{"formula": "PaTiI6", "sg": "P-31m", "xc": "r2SCAN+U+rVV10", "Pa c-axis RMS displacement at 298 K [Å]": 0.124, "√⟨u_⊥c²⟩ of Pa at 298 K [Å]": 0.152, "Ti c-axis RMS displacement at 298 K [Å]": 0.134, "√⟨u_⊥c²⟩ of Ti at 298 K [Å]": 0.153, "I c-axis RMS displacement at 298 K [Å]": 0.162, "√⟨u_⊥c²⟩ of I at 298 K [Å]": 0.174}
{"formula": "Ba₃O₈P₂", "sg": "R3̄m, No. 166", "xc": "r²SCAN", "Ba c-axis RMS displacement at 298 K [Å]": 0.082, "√⟨u_⊥c²⟩ of Ba at 298 K [Å]": 0.096, "P c-axis RMS displacement at 298 K [Å]": 0.075, "√⟨u_⊥c²⟩ of P at 298 K [Å]": 0.077, "O c-axis RMS displacement at 298 K [Å]": 0.099, "√⟨u_⊥c²⟩ of O at 298 K [Å]": 0.108}
{"formula": "Sr2ZnMnO2S2", "sg": "P3m1", "xc": "r²SCAN", "Sr c-axis RMS displacement at 298 K [Å]": 0.115, "√⟨u_⊥c²⟩ of Sr at 298 K [Å]": 0.088, "Zn c-axis RMS displacement at 298 K [Å]": 0.093, "√⟨u_⊥c²⟩ of Zn at 298 K [Å]": 0.112, "Mn c-axis RMS displacement at 298 K [Å]": 0.093, "√⟨u_⊥c²⟩ of Mn at 298 K [Å]": 0.109}
{"formula": "CeHf₇O₁₆", "sg": "P1, No. 1", "xc": "r²SCAN", "r.m.s. amplitude of vibration of cerium parallel to the a axis at 298 K [Å]": 0.062, "root mean square displacement (RMSD) of Ce along the crystallographic b axis at 298 K [Å]": 0.052, "Ce c-axis RMS displacement at 298 K [Å]": 0.061, "r.m.s. amplitude of vibration of hafnium parallel to the a axis at 298 K [Å]": 0.055, "root mean square displacement (RMSD) of Hf along the crystallographic b axis at 298 K [Å]": 0.056, "Hf c-axis RMS displacement at 298 K [Å]": 0.055}
{"formula": "GaInSSe", "sg": "P3̄m1, No. 164", "xc": "r2SCAN+rVV10", "S c-axis RMS displacement at 298 K [Å]": 0.136, "√⟨u_⊥c²⟩ of S at 298 K [Å]": 0.110}
{"formula": "BNaS₂", "sg": "R3̄c, No. 167", "xc": "r²SCAN", "Na c-axis RMS displacement at 298 K [Å]": 0.193, "√⟨u_⊥c²⟩ of Na at 298 K [Å]": 0.200, "B c-axis RMS displacement at 298 K [Å]": 0.147, "√⟨u_⊥c²⟩ of B at 298 K [Å]": 0.136, "S c-axis RMS displacement at 298 K [Å]": 0.188, "√⟨u_⊥c²⟩ of S at 298 K [Å]": 0.142}
{"formula": "CuInS₂", "sg": "Pna2₁, No. 33", "xc": "r²SCAN", "r.m.s. amplitude of vibration of copper parallel to the a axis at 298 K [Å]": 0.130, "root mean square displacement (RMSD) of Cu along the crystallographic b axis at 298 K [Å]": 0.131, "Cu c-axis RMS displacement at 298 K [Å]": 0.126, "r.m.s. amplitude of vibration of indium parallel to the a axis at 298 K [Å]": 0.105, "root mean square displacement (RMSD) of In along the crystallographic b axis at 298 K [Å]": 0.105, "In c-axis RMS displacement at 298 K [Å]": 0.103}
{"formula": "Ba₃O₉Sn₂Zr", "sg": "P3̄m1, No. 164", "xc": "r²SCAN", "O c-axis RMS displacement at 298 K [Å]": 0.088, "√⟨u_⊥c²⟩ of O at 298 K [Å]": 0.088}